Simulation summary

ScPtPdZn in I-4m2, (100) surface plane, 6.1 Å film by r2SCAN => surface energy 1.6 J/m²
LuCuAs2 in P4/nmm, (100) surface plane, 3.8 Å film by r2SCAN => surface energy 1.0 J/m²
Ta4W5Mo in P4/mmm, (110) surface plane, 9.0 Å film by HSE06 (remark: doubtful: it includes the strain energy of another functional's geometry) => surface energy 3.3 J/m²
NaGeBiTe3 in P3m1, (11-20) surface, 10.8 Å film by MACE-MPA-0 (machine-learned potential) => surface energy 0.3 J/m²
CaGa2Al2 in P4/nmm, (100) surface, 8.6 Å film by r2SCAN => surface energy 0.8 J/m²
ScAg8 in I4/mmm, (110) surface, 12.2 Å film by optB88-vdW (remark: doubtful: it includes the strain energy of another functional's geometry) => surface energy 0.9 J/m²
Cr2Rh3 in I4/mmm, (001) surface plane, 9.1 Å film by PBEsol => surface energy 2.3 J/m²
Li2BaSiTe4 in I-42m, (100) surface, 3.7 Å film by PET-MAD-S 1.6 (machine-learned potential) => surface energy 0.3 J/m²